Computed values

Calculations on a shorted capacitor of polar (Pca21) Hf0.5Zr0.5O2 (001) between Mo(110) electrodes (8 cation planes thick, ordered alloy, bcc Mo strained to fit the film, abrupt single-domain model, polarization counted from cubic fluorite, with Sc in place of all the outermost cations and 1/2 O removed for each outermost cation at its top interface, at the top electrode) with PBEsol with a finer k-mesh on r2SCAN+rVV10 geometries (remark: the same calculation in r2SCAN+rVV10 missed its lab check; includes any change in the interface's bonding) yield an electron barrier change ΔΦn upon polarization switching (away from the electrode minus toward it) of 1.61 eV.
Calculations on a zero-bias junction of FE Hf0.5Zr0.5O2(001) (Pca2_1) with Ti-terminated TiN(111) on both sides (8 cation planes thick, ordered alloy, rock-salt TiN strained to fit the film, single domain, polarization counted from cubic fluorite, with Al in place of all the outermost cations and 1/2 O removed for each outermost cation at its top interface, at the top electrode) with PBEsol with a finer k-mesh on r2SCAN+rVV10 geometries (remark: the same calculation in r2SCAN+rVV10 missed its lab check; an interface reacted; includes any change in the interface's bonding) yield an electron barrier change ΔΦn upon polarization switching (away from the electrode minus toward it) of 0.90 eV.
Calculations on a ferroelectric Pca2_1 Hf0.5Zr0.5O2(001) film sandwiched between W(110) electrodes under short-circuit conditions (8 cation planes thick, ordered alloy, bcc W strained to fit the film, abrupt single-domain model, polarization counted from cubic fluorite, with 1 O added for each outermost cation at its top interface, at the bottom electrode) with TASK on r2SCAN+rVV10 geometries (remark: the same calculation in r2SCAN+rVV10 missed its lab check; includes any change in the interface's bonding) yield an electron barrier change ΔΦn upon polarization switching (away from the electrode minus toward it) of -0.62 eV.
Calculations on the Pt(111)/w-Al0.67Sc0.33N(0001)/Pt(111) capacitor in short circuit (8 cation planes thick, ordered alloy with zigzag chains of the rarer cation, fcc Pt strained to fit the film, abrupt single-domain model, with Ru in place of the metal of the electrode's first plane at its top interface, at the top electrode) with TASK on r2SCAN+rVV10 geometries (remark: the same calculation in r2SCAN+rVV10 missed its lab check; an electrode reconstructed; includes any change in the interface's bonding) yield an electron barrier change ΔΦn upon polarization switching (away from the electrode minus toward it) of -0.26 eV.
With RPBE on r2SCAN+rVV10 geometries, we obtain for a shorted capacitor of wurtzite Al0.67Sc0.33N (0001) between Mo(110) electrodes (8 cation planes thick, ordered alloy with zigzag chains of the rarer cation, bcc Mo strained to fit the film, abrupt single-domain model, with 1/3 N removed and 1/3 O added for each outermost cation at its top interface, at the top electrode) (remark: the same calculation in r2SCAN+rVV10 missed its lab check; includes any change in the interface's bonding) an electron barrier change ΔΦn upon polarization switching (away from the electrode minus toward it) of 0.18 eV.